Computed values

PBEsol gives a (0001) slab of ruthenium (about 9 Å thick) a density of electronic states g(E) within roughly 0.2 eV on either side of the Fermi level of 1.217 states/eV per atom.

PBE predicts that the (110) face of B2 RuSc (space group Pm3̄m) (9.1 Å film) has a density of electronic states g(E) within roughly 0.2 eV on either side of the Fermi level of 1.002 states/eV per atom.

PBEsol predicts that the (112̄0) face of manganese iridium cobalt germanide (Mn₂IrCoGe₂) (space group P6̄m2) (4.1 Å film) has a density of electronic states g(E) within roughly 0.2 eV on either side of the Fermi level of 0.922 states/eV per atom, a spin polarization around the Fermi energy of 4.29 % and a maximum atom-resolved spin moment of 2.923 Bohr magnetons.

LDA (VWN) predicts that a 2D slab of yttrium monochloride (space group R3̄m) (1 layer) has a density of electronic states g(E) within roughly 0.2 eV on either side of the Fermi level of 1.736 states/eV per atom.

WC predicts that L10 NiFe (space group P4/mmm) has a density of electronic states g(E) within roughly 0.2 eV on either side of the Fermi level of 0.632 states/eV per atom, a mean Fermi speed of 4.492 10⁵ m/s, a spin polarization around the Fermi energy of -24.46 % and a maximum atom-resolved spin moment of 2.515 Bohr magnetons. Measurements on Fe0.5Ni0.5 (alloy, Fm-3m) find an ordered moment of 2.6 μB (for Fe, neutron diffraction and magnetometry).

r2SCAN predicts that a 2D slab of tantalum diselenide (space group P6₃/mmc) (3 layers) has a density of electronic states g(E) within roughly 0.2 eV on either side of the Fermi level of 0.769 states/eV per atom.

PBEsol predicts that the (001) face of cobalt tungsten phosphide (CoWP) (space group Pnma) (13.4 Å film) has a density of electronic states g(E) within roughly 0.2 eV on either side of the Fermi level of 0.676 states/eV per atom.

PBEsol gives the (100) surface of Cu2Sb (space group P4/nmm) (8.1 Å film) a density of electronic states g(E) within roughly 0.2 eV on either side of the Fermi level of 0.387 states/eV per atom.

r2SCAN predicts that the (001) face of intermetallic TaW₂ (space group Fmmm) (6.8 Å film) has a density of electronic states g(E) within roughly 0.2 eV on either side of the Fermi level of 0.846 states/eV per atom.

r2SCAN predicts that the (112̄0) face of 6R-calcium disilicide (5.8 Å film) has a density of electronic states g(E) within roughly 0.2 eV on either side of the Fermi level of 0.424 states/eV per atom.

PBE predicts that the (110) face of B2 RuAl (8.4 Å film) has a density of electronic states g(E) within roughly 0.2 eV on either side of the Fermi level of 0.866 states/eV per atom.

LDA gives TiVC2 (space group P4/mmm) a density of electronic states g(E) within roughly 0.2 eV on either side of the Fermi level of 0.418 states/eV per atom and a mean Fermi speed of 4.370 10⁵ m/s.

PBEsol predicts that the (101) face of Sr-122 (space group I4/mmm) (7.5 Å film) (remark: doubtful) has a density of electronic states g(E) within roughly 0.2 eV on either side of the Fermi level of 0.913 states/eV per atom.

PBEsol predicts that the (100) face of Ni₂GeSi (space group Pmn2₁) (8.4 Å film) has a density of electronic states g(E) within roughly 0.2 eV on either side of the Fermi level of 0.470 states/eV per atom.

PW91 predicts that the (010) surface of WMo (space group Cmmm) (11.1 Å film) has a density of electronic states g(E) within roughly 0.2 eV on either side of the Fermi level of 0.784 states/eV per atom.

PBEsol predicts that the (100) surface of Zr2Ti2NbN5 (space group C2/m) (13.4 Å film) has a density of electronic states g(E) within roughly 0.2 eV on either side of the Fermi level of 0.467 states/eV per atom.

PBEsol predicts that a (001) slab of intermetallic TiMo (about 10 Å thick ({211} on the underlying cubic axes), with Nb for the outermost Ti) has a density of electronic states g(E) within roughly 0.2 eV on either side of the Fermi level of 1.171 states/eV per atom.

LDA predicts that Ca2Au2Pb (space group P4/mbm) (remark: doubtful) has a density of electronic states g(E) within roughly 0.2 eV on either side of the Fermi level of 0.402 states/eV per atom.

PBE predicts that the (001) face of tungsten cobalt boride (WCoB) (space group Pnma) (13.1 Å film) has a density of electronic states g(E) within roughly 0.2 eV on either side of the Fermi level of 0.565 states/eV per atom.

PW91 predicts that a sheet of VSSe (space group P63mc) (2 layers) has a density of electronic states g(E) within roughly 0.2 eV on either side of the Fermi level of 0.821 states/eV per atom.

r2SCAN gives the (100) face of khatyrkite (CuAl₂) (9.0 Å film) (remark: doubtful) a density of electronic states g(E) within roughly 0.2 eV on either side of the Fermi level of 0.347 states/eV per atom.

PBE gives the (112̄0) face of intermetallic PtNiCuAl₂ (space group P3m1) (6.1 Å film) a density of electronic states g(E) within roughly 0.2 eV on either side of the Fermi level of 0.450 states/eV per atom.

PW91 gives the (001) surface of In (space group I4/mmm) (13.7 Å film) (remark: doubtful) a density of electronic states g(E) within roughly 0.2 eV on either side of the Fermi level of 0.463 states/eV per atom.

WC gives the (100) face of intermetallic Ga₂Ta₃ (space group P4/mbm) (13.7 Å film) a density of electronic states g(E) within roughly 0.2 eV on either side of the Fermi level of 0.581 states/eV per atom.

WC gives the (100) face of tin germanide (Sn₃Ge₂) (space group P4/mbm) (4.0 Å film) a density of electronic states g(E) within roughly 0.2 eV on either side of the Fermi level of 0.461 states/eV per atom.

PBEsol predicts that the (110) surface of Hf2Ta3 (space group C2/m) (8.8 Å film) has a density of electronic states g(E) within roughly 0.2 eV on either side of the Fermi level of 1.319 states/eV per atom.

PBE gives the (112̄0) face of hexagonal tungsten mononitride (space group P6̄m2) (7.1 Å film) a density of electronic states g(E) within roughly 0.2 eV on either side of the Fermi level of 0.620 states/eV per atom.

RPBE gives the (111) face of intermetallic Al₃Ag (space group Pm3̄m) (4.7 Å film) (remark: doubtful) a density of electronic states g(E) within roughly 0.2 eV on either side of the Fermi level of 0.677 states/eV per atom.

PW91 predicts that the (100) surface of HfTiN (space group Pmn21) (6.3 Å film) has a density of electronic states g(E) within roughly 0.2 eV on either side of the Fermi level of 0.957 states/eV per atom.

PBE predicts that a (001) slab of strontium gold carbide (Sr₂AuC) (about 10 Å thick, with Hg for the outermost Au) has a density of electronic states g(E) within roughly 0.2 eV on either side of the Fermi level of 1.057 states/eV per atom.

r2SCAN gives the (100) face of intermetallic NbNiAl₂ (space group I4̄m2) (5.7 Å film) a density of electronic states g(E) within roughly 0.2 eV on either side of the Fermi level of 0.638 states/eV per atom.

WC gives the (110) face of V₃GeN (space group Cmcm) (11.5 Å film) a density of electronic states g(E) within roughly 0.2 eV on either side of the Fermi level of 0.824 states/eV per atom.